r²SCAN with a full core hole predicts that an O atom (neighbours Ga at 1.95 Å (which has 4 O), Ga at 1.99 Å (5 O), Zn at 2.01 Å (4 O), In at 2.23 Å (5 O)) in a-InGaZnO$_{4}$ (cooling rate 270 K/ps) (pristine, quenched model 4, 1 eV broadening, energies calibrated against the measured ZnO peak) (remark: not checked against measurements; a learned potential made the glass) has a peak cross-section of the O K-edge absorption (1st of 3 peaks) of 1.04 Mb, a peak cross-section of the O K-edge absorption (2nd of 3 peaks) of 0.89 Mb and a peak cross-section of the O K-edge absorption (3rd of 3 peaks) of 0.36 Mb.